Calculated properties

mBJ gives A-type Y2O3 (-2.4% uniaxial strain along [1-100]) a harmonic average of the effective mass of holes over crystal directions of 1.193 m_0.